| compound | symmetry | system | theory | result |
|---|---|---|---|---|
| Ni2Rh4Pt3 | C2/m | - | r²SCAN + SOC | m_orb(Ni) for M ∥ [1 0 −0.37] 0.037 Bohr magnetons; μ_orb of Ni (spins ∥ b) 0.043 Bohr magnetons |
| Ag2AuBa3Sr3 | P-62m, No. 189 | - | DFT (r2SCAN) | abs(CQ) for Au 39.1 MHz; highest pure quadrupole resonance frequency of gold 19.6 MHz |
| CrBe12 | I4/mmm | - | r²SCAN + SOC | anisotropy constant K 0.079 MJ/m³; MCA energy 0.053 meV per magnetic atom; magnetic anisotropy field HK 0.93 T; magnetic hardness parameter 1.48; theoretical maximum energy product 9 kJ/m³ |
| SrAg2GeSe2S2 | C2 | - | DFT (r2SCAN) | root-mean-square displacement of Ag along one axis at 298 K 0.169 Å; root-mean-square displacement of Sr along one axis at 298 K 0.143 Å; root-mean-square displacement of Ge along one axis at 298 K 0.104 Å; root-mean-square displacement of Se along one axis at 298 K 0.119 Å; root-mean-square displacement of S along one axis at 298 K 0.124 Å |
| AgCuSc2O4 | P-6m2 | - | DFT (r2SCAN) | effective mass of the electron polaron 1.5 m_e |
| Hf2MgO5 | Cmcm, No. 63 | point defect Nb_Hf, in the growth regime where the defect forms most readily | r²SCAN with HSE06 band edges | defect formation enthalpy with the Fermi energy at midgap -0.48 eV |
| Na2O6OsTl3 | C2/m, No. 12 | Os-189 Moessbauer spectrometry | DFT (r2SCAN) | e²qQ for Os 7.62 mm/s; main component Vzz of the EFG tensor at Os 10.7 ×10²¹ V/m²; η of the EFG at Os 0.92 |
| Ca2O7Ta2 | C2/m, No. 12 | - | DFT (r2SCAN) | hole effective mass including the polaron correction 7.5 m_e |